Computed values

When FeScO₃ (Pnma) is calculated with r2SCAN+U, the bulk elastic modulus is 198 GPa. We ran r2SCAN+rVV10 on Cs₃GaF₆ (Fm3̄m) and found that its bulk elastic modulus is 40 GPa. We ran r2SCAN meta-GGA on NaSr2Pd3Zn2 (Cmcm) and found that its bulk elastic modulus is 52 GPa. When BaPbV₂O₆ (Fm3̄m) is calculated with DFT (PBE), the bulk elastic modulus is 172 GPa.